Simulation summary

crystal	space group	functional	remark	mixing energy relative to MnRhCoSi and MnRhIrSi in the F-43m structure [meV/atom]
IrCo3Rh4Mn4Si4	P-43m, No. 215	r2SCAN+rVV10	doubtful: it includes the strain energy of another functional's geometry	-2.978